Simulation summary

r²SCAN+U and HSE06 gives trigonal ZnNiCoF6 (zinc nickel cobalt fluoride) (space group P-31c) a static dielectric constant of 6. r2SCAN meta-GGA predicts that triclinic GaPSeS3 (space group P1) (for T = 600 K) has a phonon frequency below which 50% of the heat is carried of 43 1/cm and a phonon frequency below which 90% of the heat is carried of 89 1/cm. r²SCAN with spin–orbit coupling predicts that n-type conduction in monoclinic BaSnO2 (barium tin oxide) (space group P2_1/c) has a thermoelectric power at 600 K and a carrier density of 1e+18 cm⁻³ of -572 μV K⁻¹, a thermoelectric power at 600 K and a carrier density of 1e+19 cm⁻³ of -376 μV K⁻¹, a thermoelectric power at 600 K and a carrier density of 1e+20 cm⁻³ of -194 μV K⁻¹ and a thermoelectric power at 600 K and a carrier density of 1e+21 cm⁻³ of -60 μV K⁻¹. r2SCAN meta-GGA predicts that monoclinic Pb2NbO2(SeO3)2Cl (space group P2_1) has a position of the strongest infrared absorption band of 561 1/cm, an absolute infrared intensity of the most intense band of 1716 km/mol, a combined IR intensity of all vibrational modes of 12737 km/mol and a highest LO frequency of the IR-active modes of 922 1/cm. r²SCAN and r²SCAN+rVV10 predicts that hexagonal indium monosulfide (space group P-6m2) has a static dielectric constant of 9. r2SCAN meta-GGA predicts that Ta2Ru3Sn2 (space group R3m) has a mean energy of the longitudinal polar phonons of 31 meV. HSE06 with spin–orbit coupling gives tetragonal Hf2ZrPt4Sb4 (hafnium zirconium platinum antimonide) (space group I-42m) an intrinsic carrier concentration ni at T = 900 K of 3.1e+16 cm⁻³. r2SCAN meta-GGA predicts that Nb8Ge (space group Fmmm) has a (1/ρ)(dρ/dT) at room temperature of 0.36 % per K, an electrical resistivity at 77 K of 13 micro-ohm cm, a ρ_wire (8 nm, 300 K, best of three axes) of 73 micro-ohm cm, a current-weighted carrier mean free path ℓ (300 K) of 2.0 nm, a τ_Drude (300 K) of 5.0 fs and an electronic thermal conductivity from the Wiedemann–Franz law at room temperature of 9.5 W/(m·K). r²SCAN with spin–orbit coupling predicts that hole carriers in tetragonal ordered ZnSn0.5Si0.5As2 (space group I-4) (remark: The undoped crystal's own electrons and holes change the coefficient by 10 μV/K or more up to 10¹⁸ per cm³ at 900 K, and the second set's often at heavier doping and lower temperature too. Those values hang on the gap, and on giving electrons and holes the same relaxation time. r2SCAN usually makes a gap too narrow. HSE06 gives these bands a gap of 1.31 eV) has a thermoelectric power at 600 K and a carrier density of 1e+18 cm⁻³ of 579 μV K⁻¹, a thermoelectric power at 600 K and a carrier density of 1e+19 cm⁻³ of 383 μV K⁻¹, a thermoelectric power at 600 K and a carrier density of 1e+20 cm⁻³ of 206 μV K⁻¹ and a thermoelectric power at 600 K and a carrier density of 1e+21 cm⁻³ of 85 μV K⁻¹. r2SCAN meta-GGA predicts that tetragonal holmium thiophosphate (space group I4_1/acd) (for T = 300 K) has a percentage ratio of third-order to harmonic forces under classical thermal sampling of 16, a % of heat-carrying phonon scattering from 4ph processes of 6 and a percentage of κ_lat carried by phonon coherences of 20. r2SCAN meta-GGA gives Ca3PN (space group Pnma) (at 300 K) a median mean free path of heat-carrying phonons of 15 nm, a median group velocity of heat-carrying phonons of 3.3 km s⁻¹ and a median relaxation time τ of the heat carriers of 5.1 ps. PBEsol on HSE06 bands predicts that n-type conduction in rutile magnesium fluoride (space group P4_2/mnm) has a total density-of-states effective mass at room temperature of 0.53 m_e, an effective DOS at room temperature of 0.98 ×10¹⁹ per cm³, a S (model, 1e18 cm⁻³, 300 K) of -360 μV K⁻¹, a modelled peak thermoelectric power factor at room temperature of 2.1 μW/(cm K²), an electronic dielectric constant of 1.90 and a static relative permittivity of 5.3.